Simulation summary

1. clean Si(001)-2×1, reaction AsH2C(CH3)3(g) → AsHC(CH3)3* + H* (dissociative adsorption) at the two atoms of one dimer (bare Ge and bare Ge), 2.36 nm² cell: transition-state theory on rev-vdW-DF2//r2SCAN+rVV10 (remark: r2SCAN+rVV10 missed its lab check on barriers) log10 of the rate constant of crossing the barrier in s⁻¹ (from the adsorbed state, 400 °C) 7.4, log10 of the rate constant of crossing the barrier in s⁻¹ (from the adsorbed state, 600 °C) 8.7, log10 of the rate constant of crossing the barrier in s⁻¹ (from the adsorbed state, 800 °C) 9.4, log10 of the rate constant of crossing the barrier in s⁻¹ (from the adsorbed state, 1000 °C) 10.0
2. H-passivated Si(001)-(2×1), reaction H* + H* → H2(g) (recombinative desorption) with one atom from each of two neighbouring top atoms that aren't dimerised (SiH-H and SiH-H), 2.36 nm² cell: transition-state theory on ωB97M-V//r2SCAN+rVV10 with a CCSD(T) cluster correction (remark: r2SCAN+rVV10 missed its lab check on barriers; a lower path may exist) log10 of the rate constant of crossing the barrier in s⁻¹ (400 °C) -8.7, log10 of the rate constant of crossing the barrier in s⁻¹ (600 °C) -3.7, log10 of the rate constant of crossing the barrier in s⁻¹ (800 °C) -0.5, log10 of the rate constant of crossing the barrier in s⁻¹ (1000 °C) 1.7
3. trimethylsilylated α-cristobalite SiO₂(101) with 2.4 OSiMe3 and 2.4 OH per nm², etch step (*O)Si(CH3)3 + HF(g) + HF(g) → *OH + HF(g) + SiF(CH3)3(g) (HF breaking the last Si-O back bond, with a second HF as the proton's relay), 1.63 nm² cell: transition-state theory on rev-vdW-DF2//r2SCAN+rVV10 (remark: r2SCAN+rVV10 missed its lab check on barriers; a higher saddle may lie on the way) log10 of the rate constant of crossing the barrier in s⁻¹ (from the adsorbed state, 25 °C) -11.5, log10 of the rate constant of crossing the barrier in s⁻¹ (from the adsorbed state, 250 °C) -1.3, log10 of the rate constant of crossing the barrier in s⁻¹ (from the adsorbed state, 600 °C) 4.1